Simulation summary

[r²SCAN] monoclinic hafnium oxide in P21/c, No. 14, S_O-H_i, charge +3, on the O site with 3 Hf at 2.04 to 2.14 Å, atom: O with 1 H at 0.98 Å, 3 Hf at 2.23 to 2.29 Å, 1 O at 2.55 Å and 1 S at 2.61 Å, 1.0 Å from the defect: ground-state q_Bader(O) = -1.34 e, O Bader charge variation ΔQ with respect to the perfect lattice = -0.05 e
[r2SCAN on r2SCAN+rVV10 geometries] hydroxylated m-ZrO2(-111) slab with 4.5 bridge-bonded OH per nm² of surface, surface O atom (bonded to H and Zr; accepting an H bond from N; 0.4 Å above the adsorbate-free surface's top heavy atom) beside intact adsorbed BuNH2, 0.75 nm⁻² coverage (remark: a bond of the surface opens): ground-state partial charge on O from Bader analysis = -1.30 e, atoms-in-molecules (AIM) charge on O with the core vacancy present and its charge counted = -0.80 e